Simulation summary

DFT (r2SCAN) run on MgIn2O4 (Cmcm) finished: lowest zone-center optical phonon frequency (negative if imaginary) = -71.23 cm⁻¹, orientationally averaged electronic relative permittivity εr,∞ = 4.200, polarization-averaged long-wavelength refractive index = 2.050
DFT (PBEsol) run on Mg2SSe (P-4m2) finished: lowest zone-center optical phonon frequency (negative if imaginary) = 74.85 cm⁻¹
DFT (PBEsol) run on InGa3P3Sb (R3m) finished: lowest zone-center optical phonon frequency (negative if imaginary) = 26.72 cm⁻¹
DFT (r2SCAN) run on AlB₃As₄ (R3m) finished: lowest zone-center optical phonon frequency (negative if imaginary) = 76.51 cm⁻¹
optB88-vdW run on WTiS₂Se₂ (P6̄m2) finished: lowest zone-center optical phonon frequency (negative if imaginary) = 20.14 cm⁻¹
hybrid DFT (HSE06) run on TaMo2W3 (P4/mmm) finished: lowest zone-center optical phonon frequency (negative if imaginary) = 94.71 cm⁻¹
hybrid DFT (HSE06) run on Gd2Si2O7 (C2/m), -0.75% biaxial strain in the (100) plane finished: lowest zone-center optical phonon frequency (negative if imaginary) = 76.87 cm⁻¹
DFT (LDA) run on CaMgZnAl (F4̄3m), under 3 GPa finished: lowest zone-center optical phonon frequency (negative if imaginary) = 129.9 cm⁻¹
DFT (PBEsol) run on BeZnSeTe (P3m1), at 1 GPa (remark: doubtful: the differences between the cells may be largely numerical noise or rounding) finished: lowest zone-center optical phonon frequency (negative if imaginary) = 56.80 cm⁻¹
DFT (r2SCAN) run on Cu₂CdGeSeTe₃ (Cm) finished: lowest zone-center optical phonon frequency (negative if imaginary) = 44.81 cm⁻¹
PET-OMAD-S (machine-learned potential) run on Ga₅Sb₃Se₃ (Pmm2) finished: lowest zone-center optical phonon frequency (negative if imaginary) = 34.59 cm⁻¹, directionally averaged lattice thermal conductivity κL at 300 K = 3.218 W m-1 K-1, directionally averaged lattice thermal conductivity at 300 K without isotope scattering = 3.258 W m-1 K-1
DFT (PBEsol) run on Nb₂TaIr (P4₂/mmc) finished: lowest zone-center optical phonon frequency (negative if imaginary) = 95.63 cm⁻¹, phonon-limited basal-plane resistivity at 300 K = 35.01 μΩ-cm, phonon contribution to the c-axis resistivity at 300 K = 35.16 μΩ-cm, λ = 0.517, electron mean free path (EMFP) at 300 K = 4.537 nm
DFT (PBEsol) run on Cs₂ZrSe₃ (Cmcm) finished: lowest zone-center optical phonon frequency (negative if imaginary) = 25.93 cm⁻¹
DFT (PBEsol) run on Pd₂Cu₂Zn (I4/mmm) finished: lowest zone-center optical phonon frequency (negative if imaginary) = 112.1 cm⁻¹
DFT (PBEsol) run on Nb₄RuAlC₂ (P6̄m2) finished: lowest zone-center optical phonon frequency (negative if imaginary) = 69.00 cm⁻¹
DFT (PBEsol) run on Cs2Pd3Se4 (Fmmm) finished: lowest zone-center optical phonon frequency (negative if imaginary) = 46.77 cm⁻¹
DFT (PBEsol) run on AgCd2InO4 (I-42m) finished: lowest zone-center optical phonon frequency (negative if imaginary) = 35.17 cm⁻¹
DFT (PBEsol) run on Li₂BaGeSe₂S₂ (Fmm2), lattice fixed to that of Li₂PbGeSe₂S₂ finished: lowest zone-center optical phonon frequency (negative if imaginary) = 67.13 cm⁻¹
vdW-DF3-opt2 run on ordered LiBa₀.₅Ca₀.₅As (P3̄m1) finished: lowest zone-center optical phonon frequency (negative if imaginary) = 74.58 cm⁻¹
r²SCAN+D3(BJ) run on C₂H₃AgClN (P2₁/m), under 1.5 GPa finished: lowest zone-center optical phonon frequency (negative if imaginary) = 29.48 cm⁻¹
DFT (PBEsol) run on InGa₂PBi₂ (I4̄m2) (remark: metallic, and in good metals electrons carry most of the heat; the lattice part leaves out scattering by electrons, so may be too high) finished: lowest zone-center optical phonon frequency (negative if imaginary) = 18.23 cm⁻¹, 300 K lattice thermal conductivity (LTC) transverse to the c axis = 1.747 W m-1 K-1
PET-MAD-S 1.6 (machine-learned potential) run on Cu₂SnTe₃ (Imm2), -0.8% biaxial strain parallel to (001) finished: lowest zone-center optical phonon frequency (negative if imaginary) = 47.00 cm⁻¹
DFT (PBEsol) run on ordered K₀.₅Rb₁.₅PtH₂ (P4̄m2), -2.4% strain applied along the [100] axis finished: lowest zone-center optical phonon frequency (negative if imaginary) = 30.26 cm⁻¹, orientationally averaged electronic relative permittivity εr,∞ = 3.494, polarization-averaged long-wavelength refractive index = 1.869
PET-OMAD-S (machine-learned potential) run on In4BSb5 (Imm2), +0.5% biaxial strain in the (001) plane finished: lowest zone-center optical phonon frequency (negative if imaginary) = 31.39 cm⁻¹
HSE12s+SOC run on CaLiLuIn (F4̄3m) finished: lowest zone-center optical phonon frequency (negative if imaginary) = 99.71 cm⁻¹
DFT (PBEsol) run on WV₂TaC₄ (R3m) finished: lowest zone-center optical phonon frequency (negative if imaginary) = 74.46 cm⁻¹
HSE06+D3(BJ) run on Sc3VO4Br4 (Fmm2) finished: lowest zone-center optical phonon frequency (negative if imaginary) = 51.50 cm⁻¹
hybrid DFT (HSE06) run on Ni₂AuZn₃ (P4/mmm), lattice fixed to that of Ni₂AuCu₃ finished: lowest zone-center optical phonon frequency (negative if imaginary) = 91.56 cm⁻¹
DFT (r2SCAN) run on hexagonal perovskite barium nickel trioxide, -3% strain applied along the [0001] axis finished: lowest zone-center optical phonon frequency (negative if imaginary) = 60.88 cm⁻¹
DFT (PBEsol) run on Ta₂AuMg (P4/mmm) finished: lowest zone-center optical phonon frequency (negative if imaginary) = 86.19 cm⁻¹
DFT (r2SCAN) run on hexagonal InFeO₃ (remark: not the ground state) finished: lowest zone-center optical phonon frequency (negative if imaginary) = 78.67 cm⁻¹
DFT (r2SCAN) run on gallium orthotantalate (Cmmm) finished: lowest zone-center optical phonon frequency (negative if imaginary) = 94.88 cm⁻¹, directionally averaged lattice thermal conductivity κL at 300 K = 17.84 W m-1 K-1, directionally averaged lattice thermal conductivity at 300 K without isotope scattering = 17.90 W m-1 K-1